Calculated properties

Task: estimate the r²SCAN+D3(BJ)-ATM result for K5NaO2Po (space group P4/mmm) (remark: doubtful).
Answer: ⟨ε_∞⟩ 3.524 and direction-averaged n(0) 1.877

Task: estimate the LDA result for Sr3SSe2 (space group Immm, orthorhombic).
Answer: computed E_g 1.9 eV

Q: What does HSE06 give for ordered KBaAs0.5P0.5 (space group P-4m2, tetragonal)?
A: The computed minimum direct band gap is 1.633 eV.

Task: estimate the MACE-MPA-0 (machine-learned potential) result for Ta2W2Mo (space group I4mm).
Answer: atomic volume 17 A^3/atom